r²SCAN molecular dynamics predicts that one impact of a neutral 75 eV Ar atom on pristine ruthenium (0001) surface (at normal incidence, lateral offsets 0.77 Å from Ru at the top and 1.30 Å from Ru 2.0 Å down from the top, surface at 0 K) (remark: one trajectory, not a mean) has a maximum depth d_max of Ar below the topmost host atom (negative above it) of -0.41 Å, a projectile–Ru d_min over the whole run of 1.31 Å and a largest recoil energy imparted to any one ruthenium atom of the target of 26.07 eV.
PBEsol molecular dynamics predicts that one impact of a neutral 15 eV Ar atom on initially bare Si(100), with buckled dimers (p(2×2)), after adding 13.5 F per nm² (incident along the normal, on a line that passes 0.72 Å from F 1.0 Å above the top and 1.81 Å from Si 0.2 Å below the top, slab at 0 K) (remark: not checked against measurements; one trajectory, not a mean) has a maximum depth d_max of Ar below the topmost host atom (negative above it) of -1.18 Å and a largest recoil energy over all atoms of the slab of 4.66 eV.
r²SCAN molecular dynamics predicts that one impact of a neutral 50 eV Ar atom on clean (0001) face of α-Al2O3 (incident along the normal, aimed at a point 0.1 Å from the highest Al atom, on a line that passes 0.10 Å from Al at the top and 1.61 Å from O 0.1 Å below the top, slab at 0 K) (remark: one trajectory, not a mean) has a maximum depth d_max of Ar below the topmost host atom (negative above it) of -0.89 Å, a projectile–Al d_min over the whole run of 1.31 Å, a projectile–O d_min over the whole run of 2.02 Å, a largest recoil energy imparted to any one aluminum atom of the target of 38.52 eV and a largest recoil energy imparted to any one oxygen atom of the target of 2.38 eV.
r²SCAN molecular dynamics gives one impact of a neutral 25 eV Ar atom on Cl-dosed clean W(110), 7.1 Cl atoms/nm² (along the normal, straight-in line passing 1.48 Å from Cl (z = +1.9 Å) and 0.57 Å from W (z = 0), z from the top, slab at 0 K) (remark: one trajectory, not a mean) a maximum depth d_max of Ar below the topmost host atom (negative above it) of -1.40 Å, a projectile–Cl d_min over the whole run of 1.93 Å, a projectile–W d_min over the whole run of 1.87 Å, a largest recoil energy imparted to any one tungsten atom of the target of 2.47 eV and a largest recoil energy imparted to any one chlorine atom of the target of 5.05 eV.
r²SCAN molecular dynamics gives one impact of a neutral 15 eV Ar atom on free monolayer of h-BN (incident along the normal, on a line that passes 0.71 Å from B at the top and 0.73 Å from N at the top, slab at 0 K) (remark: one trajectory, not a mean) a maximum depth d_max of Ar below the topmost host atom (negative above it) of -1.10 Å, a projectile–B d_min over the whole run of 1.66 Å, a projectile–N d_min over the whole run of 1.95 Å, a largest recoil energy imparted to any one boron atom of the target of 1.48 eV and a largest recoil energy imparted to any one nitrogen atom of the target of 4.02 eV.